| formula | system | functional | remark | result |
|---|---|---|---|---|
| amorphous HfO2 with 6.7 OH per nm² | reaction O-H* + InMe3 → O-InMe2* + CH4 (InMe3 = trimethylindium) at a full inhibitor layer of (dimethylamino)trimethylsilane (bound by SiMe3(NMe2) + H* → SiC3H9* + C2H7N; 2.5 per nm²), less one molecule per cell,, 1.19 nm² cell, gas at 10 Pa | transition-state theory on HSE06-D3(BJ)//r²SCAN+rVV10 | not checked against measurements; one patch of a glass that a learned potential made; with estimated vibrations | log10 of the site-normalised net rate (s⁻¹) at 150 °C, parallel reactions not considered 1.6; log10 of the site-normalised net rate (s⁻¹) at 250 °C, parallel reactions not considered 1.2; log10 of the site-normalised net rate (s⁻¹) at 350 °C, parallel reactions not considered 0.6 |
| clean Ru(10-10) | reaction Hf(NMe2)4 → C8H23HfN4* + H* (by C-H scission; Hf(NMe2)4 = tetrakis(dimethylamido)hafnium) at a full inhibitor layer of aniline (bound by aniline → C6H6N* + ½ H2; 3.3 per nm²), 0.92 nm² supercell | r²SCAN+rVV10 | not checked against measurements; an unconfirmed saddle; crowded by its periodic images; r2SCAN+rVV10's magnetism here may be an artefact; the inhibitors move aside, over an unknown barrier | ETS − EIS, with the adsorbed state as initial state (IS) 1.84 eV |
| amorphous MoO3 with 4.1 OH per nm² (a model of molybdenum's native oxide), carrying the product of Ru(dmbd)(CO)3 → Ru(dmbd)(CO)2* + CO | reaction Ru(dmbd)(CO)2* + H2 → RuH(dmbd)(CO)2* + H* (with that H on an atom that held the fragment), 1.46 nm² supercell | r²SCAN+rVV10 | not checked against measurements; a structure isn't fully relaxed; from a constrained structure, not a true saddle; its electronic state is in doubt; one patch of a glass that a learned potential made; the precursor's own reaction is doubtful; the reference surface relaxed to a lower form | TS energy relative to separated reactants 0.55 eV |
| clean Rh(111) | reaction MoF6 → MoF5* + F*, 0.99 nm² slab cell, gas phase at 10 Pa | transition-state theory on r²SCAN+rVV10 | this method missed its lab check on sticking probabilities; r2SCAN+rVV10's magnetism here may be an artefact | Arrhenius activation energy of the reaction from the adsorbed state at 250 °C 0.31 eV; log₁₀ of the Arrhenius prefactor for the surface reaction starting from the adsorbed state, in s⁻¹, at 250 °C 11.7; log k (base 10, k in s⁻¹) for the surface reaction from the adsorbed state at 250 °C 8.8; log10 kr (reverse reaction, kr in s⁻¹) at 250 °C 10.7; log10 of the site-normalised forward rate (s⁻¹) at 250 °C, reverse step neglected 4.2 |
| methylated amorphous SiO2 (a model of SiOCH), with 2.8 Si-CH3 and 1.4 OH per nm², carrying the product of O-H* + Ru(acac)2(CO)2 → O-Ru(acac)(CO)2* + Hacac | H2 adsorbed, 1.45 nm² cell | optB88-vdW//r²SCAN+rVV10 | not checked against measurements; one patch of a glass that a learned potential made; the slab may have a lower form | energy change on adsorption of the intact molecule (negative if bound) -0.37 eV |
| NH2/H-terminated Si(100)-(2×1) (one of each per dimer, all NH2 on the same side of the dimer row) | reaction Si-H* + Hf(MeCp)2Me(OMe) → Si-Hf(MeCp)2(OMe)* + CH4 (Hf(MeCp)2Me(OMe) = methoxo(methyl)bis(methylcyclopentadienyl)hafnium), 1.18 nm² supercell | ωB97M-V//r²SCAN+rVV10 | not checked against measurements; the gaseous product is hardly bound there | E(adsorbed products) − E(separated reactants) -0.41 eV |
| Ge(100)-(2×1), with one H on each dimer atom | HfCl4 adsorbed, 1.28 nm² cell | transition-state theory on optB88-vdW//r²SCAN+rVV10 | not checked against measurements | kB T² d ln k_des/dT for molecular desorption at 250 °C 0.53 eV; 150 °C rate constant for desorption as the intact molecule, as log10(k/s⁻¹) 10.0; 250 °C rate constant for desorption as the intact molecule, as log10(k/s⁻¹) 11.2; 350 °C rate constant for desorption as the intact molecule, as log10(k/s⁻¹) 12.0; 450 °C rate constant for desorption as the intact molecule, as log10(k/s⁻¹) 12.6 |
| hydroxylated rutile SnO2(110), with 4.7 terminal OH and 4.7 bridging OH per nm² | reaction O-H* + MoO2Cl2 → O-MoO2Cl* + HCl at a full inhibitor layer of (dimethylamino)trimethylsilane (bound by SiMe3(NMe2) + H* → SiC3H9* + C2H7N; 2.3 per nm²), less one molecule per cell,, 1.29 nm² cell, gas at 10 Pa | transition-state theory on r²SCAN+rVV10 | not checked against measurements; sensitive to the slab's thickness; with estimated vibrations | log10 of the site-normalised net rate (s⁻¹) at 250 °C, parallel reactions not considered 2.8; log10 of the site-normalised net rate (s⁻¹) at 400 °C, parallel reactions not considered 2.1; log10 of the site-normalised net rate (s⁻¹) at 550 °C, parallel reactions not considered 1.7 |
| amorphous RuO2 film on Ru(0001) bearing 3.8 OH/nm² (model of the native oxide on Ru) | reaction O-H* + HfCp2Cl2 → O-Hf(C5H5)2Cl* + HCl (HfCp2Cl2 = dichlorobis(cyclopentadienyl)hafnium), 1.57 nm² supercell | r²SCAN+rVV10 | one patch of a glass that a learned potential made | dTS(H–Cl) of the bond formed in the reaction 1.46 angstrom; dTS(Hf–O) of the bond formed in the reaction 1.99 angstrom; O–H separation at the saddle point for the bond that breaks 1.37 angstrom; Hf–Cl separation at the saddle point for the bond that breaks 3.51 angstrom; TS imaginary frequency (lower bound) 436 cm⁻¹; zero-point correction to the activation energy measured from the separated reactants -0.15 eV |
| a-Al2O3 with a surface OH coverage of 7.2 per nm² | reaction O-H* + MoF6 → O-MoF5* + HF at a full inhibitor layer of butylphosphonic acid (bound by BuPO3H2 + OH* → PC4H10O3* + H2O; 5.4 per nm²), 1.11 nm² slab cell, gas phase at 10 Pa | transition-state theory on rev-vdW-DF2//r²SCAN+rVV10 | not checked against measurements; from a constrained structure, not a true saddle; one patch of a glass that a learned potential made; the final products' energy is unknown; the reference layer relaxed to a lower form; the slab has a lower form; with estimated vibrations | log10 of the site-normalised net rate (s⁻¹) at 250 °C, parallel reactions not considered -50.6; log10 of the site-normalised net rate (s⁻¹) at 400 °C, parallel reactions not considered -39.5; log10 of the site-normalised net rate (s⁻¹) at 550 °C, parallel reactions not considered -32.4 |
| pristine TiN(100) | WOCl4 adsorbed on a full inhibitor layer of butanethiol (bound by BuSH → C4H9S* + ½ H2; 5.6 per nm²), less one molecule per cell,, 1.78 nm² slab cell, gas phase at 10 Pa | transition-state theory on optB88-vdW//r²SCAN+rVV10 | not checked against measurements; it binds more strongly between the inhibitors; rates may be too high at low temperature; the adsorbed precursor is ionized, so this holds only at about one per cell; the reference layer relaxed to a lower form; with estimated vibrations | base-10 logarithm of the equilibrium fractional coverage of the intact adsorbate at 400 °C, without reactions -5.9 |
| (2×1)-O/W(110) with 1/2 ML of O at 3-fold sites | reaction Ru(EtCp)2 → C14H17Ru* + H* (by C-H scission, on the surface's metal atoms; Ru(EtCp)2 = bis(ethylcyclopentadienyl)ruthenium) at a full inhibitor layer of (dimethylamino)trimethylsilane (bound by SiMe3(NMe2) → SiC3H9* + C2H6N*; 1.2 per nm²), less one molecule per cell,, 1.70 nm² supercell | rev-vdW-DF2//r²SCAN+rVV10 | not checked against measurements | TS energy relative to separated reactants -0.21 eV; ETS − EIS, with the adsorbed state as initial state (IS) 0.80 eV; TS energy on the inhibited surface relative to that on the uninhibited surface, each at its best site 0.05 eV; E(adsorbed products) − E(separated reactants) -0.82 eV |